{"formula": "hexagonal close-packed Ni", "case": "biaxial ε_∥ = -1.5%, (0001) plane", "experiment": "unstrained Ni (Fm-3m): band gap = 0 eV (a metal, no gap)", "xc": "revPBE", "calculated VBM–CBM gap [eV]": 0.00}